Calculated properties

Task: estimate the r2SCAN result for 193Ir Mössbauer spectroscopy of LaIrPtIn₅ (space group Imm2, no. 44).
Answer: Ir Mössbauer ΔE_Q 0.76 mm/s, principal component of the electric field gradient at the iridium site 4.83 ×10²¹ V/m² and η_Q(Ir) 0.32

Task: estimate the r2SCAN with spin–orbit coupling result for TaCo₂Ni (space group I-4m2, no. 119).
Answer: magnetocrystalline anisotropy coefficient 0.099 MJ/m³, magnetocrystalline energy 0.015 meV per magnetic atom, μ₀H_K 0.49 T, magnetic hardness parameter κ 0.69 and theoretical limit of the magnetic energy product (BH)_max 51 kJ/m³

Q: What does r2SCAN give for NaNiUS₄ (space group P2₁/m, no. 11)?
A: The Bader partial charge averaged over Na sites is 0.89 e, the Bader partial charge averaged over Ni sites is 0.60 e, the Bader partial charge averaged over U sites is 2.12 e and the Bader partial charge averaged over S sites is -0.90 e.

Task: estimate the r2SCAN with spin–orbit coupling result for Ti₂CoNi (space group Amm2, no. 38).
Answer: orbital moment μ_L of Co for b-axis magnetisation 0.018 Bohr magnetons and orbital magnetic moment of cobalt with spins along c 0.025 Bohr magnetons

Q: What does r2SCAN with HSE06 band edges give for antisite Nb on the Sc sublattice in Sc₁₁Nb₃O₂₄ (space group P1, no. 1) (Wyck. 1a, frac. coords. 0.51 0.51 0.5, most defect-favoring growth limit) (remark: further charges may be stable)?
A: The energy of formation for net charge +2 with the electron chemical potential at the VBM is -7.24 eV.

Q: What does HSE06 with spin–orbit coupling give for Ba₂TeSe (space group Pmmn, no. 59)?
A: The undoped Seebeck coefficient at 900 K is -516 μV K⁻¹.

Q: What does r2SCAN give for Ca3N2 (space group Ia-3) (at 300 K)?
A: The lattice component of thermal conductivity (κ_l) is 6.8 W/m·K, the κ_lat (grain size 100 nm) is 4.3 W/m·K and the phonon thermal diffusivity D_ph is 3.6 mm²/s.

Q: What does HSE06 give for CoW₂Cl₁₀ (space group Cc, no. 9)?
A: The calculated band gap is 0.39 eV.

Q: What does r2SCAN give for 193Ir Mössbauer spectroscopy of SrIrAl₄ (space group Cmcm, no. 63)?
A: The Ir Mössbauer ΔE_Q is 1.17 mm/s, the principal component of the electric field gradient at the iridium site is 6.88 ×10²¹ V/m² and the η_Q(Ir) is 0.82.

Task: estimate the GW (G₀W₀@HSE06) result for Ag₂SnTe₂Se (space group Cmc2₁, no. 36).
Answer: calculated band gap 0.77 eV

Task: estimate the HSE06 result for the H–Nb complex (Hᵢ–Nb_Mo) in 2H-molybdenum(IV) sulfide.
Answer: net spin moment at charge 0 0 Bohr magnetons

Q: What does r2SCAN give for AuInS₂ (space group P6₃/mmc, no. 194)?
A: The principal component of the electric field gradient at the gold site is -49.9 ×10²¹ V/m², the η_Q(Au) is 0.00, the modulus of the gold nuclear quadrupole coupling e²Qq/h is 660 MHz and the position of the highest-frequency peak in the gold NQR spectrum is 330 MHz.

Task: estimate the r2SCAN result for Ti₃VGa₂ (space group Cmmm, no. 65).
Answer: mean spins by Hirshfeld partitioning (V) 1.58 μB

Task: estimate the r2SCAN result for Hf₂NbFe (space group P4/mmm, no. 123).
Answer: mean spins by Hirshfeld partitioning (Fe) 1.18 μB

Q: What does r2SCAN+rVV10 with HSE06 band edges give for I on O's site in Rb2K2OI2 (space group I4/mmm) (in the growth that favours it most) (remark: further charges may be stable)?
A: The energy of formation for net charge +1 with the electron chemical potential at the VBM is 0.05 eV and the energy of formation for net charge 0 with the electron chemical potential at the VBM is 2.35 eV.

Task: estimate the r2SCAN+rVV10 with HSE06 band edges result for P4₁2₁2 SiO₂(001) contacted by P6₃/mmc AuSn(10-11) (remark: this method failed a lab check: a barrier's change between two metals on one substrate).
Answer: electron barrier height 2.23 eV and hole barrier height 5.32 eV

Q: What does r2SCAN give for SrCaN₂ (space group C2/m, no. 12) (300 K)?
A: The median v_g (heat carriers, lowest-κ direction) is 2.1 km/s and the median lifetime of heat-carrying phonons along the direction of lowest thermal conductivity is 13 ps.

Q: What does r2SCAN with spin–orbit coupling give for MnPt₆Cu (space group Fm-3m, no. 225)?
A: The magnetocrystalline anisotropy coefficient is -1.48 MJ/m³ and the magnetocrystalline energy is -1.1 meV per magnetic atom.

Q: What does r2SCAN+rVV10 shifted to the HSE06 gap give for NaICl3 (space group C2/m)?
A: The absorption coefficient at 589 nm from direct transitions is 2.4 per μm.

Q: What does r2SCAN give for Al₂CS (space group P-4m2, no. 115) (remark: signs depend on the cell's orientation)?
A: The ionic contribution to the Pockels coefficient r51 is 0.44 pm/V and the ionic contribution to the Pockels coefficient r13 is 0.47 pm/V.

Task: estimate the r2SCAN result for CeAuAl (space group Pnma, no. 62).
Answer: principal component of the electric field gradient at the gold site 12.8 ×10²¹ V/m², η_Q(Au) 0.54, modulus of the gold nuclear quadrupole coupling e²Qq/h 169 MHz and position of the highest-frequency peak in the gold NQR spectrum 88.7 MHz

Q: What does r2SCAN+rVV10 give for (NO₂)OsF₆ (space group Cmmm, no. 65)?
A: The principal component of the electric field gradient at the osmium site is -5.64 ×10²¹ V/m², the η_Q(Os) is 0.69, the modulus of the osmium nuclear quadrupole coupling e²Qq/h is 117 MHz, the position of the highest-frequency peak in the osmium NQR spectrum is 63.2 MHz, the principal component of the electric field gradient at the nitrogen site is -0.76 ×10²¹ V/m² and the η_Q(N) is 0.54.

Q: What does r2SCAN give for RuIr₂Zn (space group P4/mmm, no. 123)?
A: The modulus of the iridium nuclear quadrupole coupling e²Qq/h is 256 MHz and the position of the highest-frequency peak in the iridium NQR spectrum is 128 MHz.

Task: estimate the r2SCAN with spin–orbit coupling result for Mg₂FeNbO₆ (space group R3, no. 146).
Answer: orbital magnetic moment of iron with spins along c 0.015 Bohr magnetons and m_orb(Fe) for M ∥ a 0.015 Bohr magnetons